r²SCAN run on W-Rh-Pt compound WRhPt2 (space group I-4m2) finished: DOS(EF) = 0.68 per eV per atom